DFT results

compound, method, remark, activation barrier from the adsorbed reactant [eV]
SiCl2I(a) → SiCl2(a) + I(a) on the Si-terminated (110) face of Mo3Si, rev-vdW-DF2, this method missed its lab check, 0.08